With HSE, we obtain for In on Ga's site in α-Ga2O3 in R-3c (neutral) a nearest-neighbor In–O distance (3 O atoms) of 2.05 Å, an In–O bond-stretching force constant (3 nearest O neighbours) of 10.7 eV/Å², a 4th to 6th shortest In–O interatomic distance of 2.20 Å and an In–O stretching force constant for the 4th to 6th nearest O atoms of 4.2 eV/Å².